Calculated properties

Au5Pd [Cmmm] by DFT-HSE06 => volume per atom 17.1 Å³ per atom